| formula | symmetry | system | functional | remark | result | measured |
|---|---|---|---|---|---|---|
| 1T-HfSe2 | P-3m1 | - | an optimally tuned hybrid with spin-orbit coupling | - | theoretical band gap 1.23 eV | band gap = 1.13 eV (n-type) |
| Cs2P3 | Fmmm | - | G0W0 with spin-orbit coupling | - | theoretical band gap 2.05 eV | - |
| Nb2BC | Cmcm | - | r²SCAN+rVV10 | - | bulk modulus 277 GPa | - |
| (213) Nb5Ga2Sb surface | I4/mcm | - | the study of adsorption in HSE06 (starting from r²SCAN's structures) | - | adsorption energy of O by HSE06 -2.909 eV | - |
| BaSr2Y2Cu2PtO10 | Cm | start: r²SCAN | G0W0@r²SCAN | - | band gap by G0W0 from r2SCAN 3.06 eV; least direct gap within one spin by G0W0 from r2SCAN 3.22 eV; splitting of the conduction edge between the spins by G0W0 from r2SCAN 0.09 eV; splitting of the valence edge between the spins by G0W0 from r2SCAN 0.04 eV | - |
| (130) Ti4N surface | Cmmm | - | r²SCAN+rVV10 | - | surface energy 2.33 J/m2 | - |
| (0001) RbFeMo2O8 surface | P-3 | - | r²SCAN+U+rVV10 | - | surface energy 0.32 J/m2 | - |
| (11-1) Zn16Si7CO40 surface | Cm | - | r2SCAN | - | surface energy 0.85 J/m2 | - |
| BiCoC3O3 | I41/amd | As dopant on an O site (As_O) | the study of a defect (r²SCAN+rVV10, against HSE06's band edges) | - | defect's formation energy in mid-gap, under the growth that favours it 3.18 eV | - |
| NaClO4·2H2O | P-1 | - | r²SCAN+rVV10 | - | density 2.05 g/cm³; energy above competing phases 32 meV/atom; cohesive energy 3.29 eV/atom | - |
| Ta8W | I4/mmm | - | r²SCAN+rVV10 | - | bulk modulus 217 GPa | - |
| YMnIr | Pnma | - | r²SCAN+rVV10 | - | formation energy -0.69 eV/atom | - |
| Sn4TeSe3 | Pm | - | optB86b-vdW | - | formation energy -0.41 eV/atom | - |
| CsSbS2 | P21/c | - | HSE06 | - | theoretical band gap 2.59 eV | - |
| Ba16Zr7VO32 | P4/mmm | - | r²SCAN0 | - | theoretical band gap 4.55 eV | - |
| BaYFe2O5 | Pmma | - | HSE06 | - | magnetic moment 0.00 μB/atom | - |
| NaInS2 | R-3m | (10-14) surface | HSE06, as a correction to r²SCAN+rVV10 | - | ionisation energy by HSE06 6.03 eV; electron affinity by HSE06 at the most stable face 3.15 eV | - |
| SrGa2As2 | R-3m | - | r²SCAN+rVV10 | - | density 5.19 g/cm³; energy above competing phases 12 meV/atom; cohesive energy 3.60 eV/atom | SrGa2As2 (monoclinic, P2/m): density = 5.175 g/cm³ (200 K, X-ray density) |
| UTaC2 | R-3m | - | r2SCAN | - | volume 12.9 Å³/atom | - |
| Sc4V23PtGe24 | C2 | - | r2SCAN | - | density 6.93 g/cm³; energy above competing phases 26 meV/atom; cohesive energy 4.73 eV/atom; states at Fermi level 0.35 per eV per atom | - |
| In3AlP4 | P-43m | - | the study of doping limits (r²SCAN+rVV10, against HSE06's band edges) | - | n-type doping limit below the conduction-band bottom -0.351 eV; p-type doping limit above the valence-band top -0.16 eV | - |
| Ti3TlC | Pm-3m | - | r2SCAN | - | bulk modulus 155 GPa | - |
| (100) TmAgMo2O8 surface | P2/c | - | r2SCAN | 4f levels left out | ionization potential 6.21 eV | - |
| Fe2WO6 | P42/mnm | (101) surface | r²SCAN+U+rVV10 | - | surface energy 1.28 J/m2 | - |